Br adsorbed on the Si-terminated 3C-SiC(111) surface strained by −1.03% by DFT-PBEsol => E_grafting 0.233 eV per site
⅓ Br + ⅓ Cl + ⅓ NH2 on Ge(111) at +0.5% strain by DFT-PBEsol => E_grafting -0.303 eV per site
Si-polar (111) surface of zinc-blende SiC at −2.5% applied strain with CN at two-thirds of the sites and antimony at the rest by VASP (PBE) => E_grafting 0.617 eV per site, ionisation energy 8.80 eV, electron affinity (E_vac − E_C) 7.64 eV
⅓ Cl + ⅓ H + ⅓ SiH3 on Si(111) at +2.7% strain by DFT-PBEsol => E_grafting -0.259 eV per site